Computed values

HSE06 predicts that CsPbPSe₄(010) surface (space group Pnma, orthorhombic) (terminated by a half-occupied layer of Se over CsPbPSe₂, from the bulk band edges) has an EA of 3.25 eV.